Simulation summary

Crystal	Symmetry	Method	Remark	Energy of mixing from Sr2AlNbO6 and Ca2AlNbO6 in the Fm-3m structure [meV/atom]
AlCaNbO₆Sr	F4̄3m, #216	r²SCAN	doubtful: the cell and its end members may not have kept one structure	3.262